RPBE on r2SCAN+rVV10 geometries predicts that one Rh atom on free-standing monolayer 1T-SnS2 with two S vacancies, one in each face and as close as they can be (remark: not checked against measurements) has a penetration barrier through the sheet from the landing site of 1.93 eV.